DFT results

r2SCAN run on La3Mg3Ni2Zn in P-62m, (0001) surface, no spin finished: surface energy = 1.0 J/m²
PBE run on Ba-Pd compound BaPd3 in #221, (211) facet (remark: perhaps lowered by a distortion) finished: surface energy = 0.3 J/m²
PBE run on PbO2 in Fm-3m, (331) surface finished: surface energy = 0.3 J/m²
PBE run on Ba-Ac compound BaAc3 in #221, (100) facet finished: surface energy = 0.5 J/m²
r2SCAN run on copper aluminum germanide (Cu2Al3Ge) in #160, (01-18) facet finished: surface energy = 1.2 J/m²
PBE run on Y-Os compound Y2Os in #140, (110) facet finished: surface energy = 1.1 J/m²
r2SCAN run on sodium bismuth telluride (Na2Bi3Te6) in #166, (0001) facet finished: surface energy = 0.1 J/m²
PBE run on cesium titanium selenide (CsTi2Se4) in #166, (0001) facet, another cut of the same face finished: surface energy = 0.4 J/m²
r2SCAN run on barium ruthenium germanide (BaRuGe3) in #107, (001) facet finished: surface energy = 0.9 J/m²
PBE run on Ac-Rh compound AcRh in #63, (010) facet finished: surface energy = 0.6 J/m²
r2SCAN+rVV10 run on KLaRuSi in P4/nmm, (001) surface finished: surface energy = 0.3 J/m²
PBE run on Pt-Au-Cd compound Pt2AuCd in #166, (10-11) facet, another cut of the same face finished: surface energy = 0.8 J/m²
r2SCAN+rVV10 run on cadmium iodide (CdI) in #164, (10-13) facet (remark: perhaps lowered by a distortion) finished: surface energy = 0.2 J/m²
r2SCAN run on CaSc3Ge4 in Pmm2, (001) surface finished: surface energy = 0.7 J/m²
r2SCAN+rVV10 run on Li-Pt compound LiPt in #221, (210) facet finished: surface energy = 1.6 J/m²
r2SCAN run on barium yttrium oxide (Ba3Y4O9) in #146, (10-17) facet finished: surface energy = 1.1 J/m²
r2SCAN run on Lu2O2S(10-10) surface in #194 finished: surface energy = 1.0 J/m²
r2SCAN+rVV10 run on lithium palladium antimonide (Li2PdSb) in #216, (110) facet finished: surface energy = 0.9 J/m²
r2SCAN run on Al4V8C3N(10-12) surface in #164 finished: surface energy = 2.6 J/m²
r2SCAN+rVV10 run on TaHgSeS(0001) surface in #156 finished: surface energy = 0.2 J/m²
r2SCAN+rVV10 run on Cs2PdPt2S4 in Fddd, (001) surface finished: surface energy = 0.2 J/m²
PBE run on thorium iridium boride (ThIr3B2) in #191, (10-11) facet finished: surface energy = 1.7 J/m²
r2SCAN run on LiPN2(101) surface in #122 (remark: may be polar) finished: surface energy = 2.4 J/m²
r2SCAN+rVV10 run on ThB2C(11-23) surface in #166 finished: surface energy = 2.0 J/m²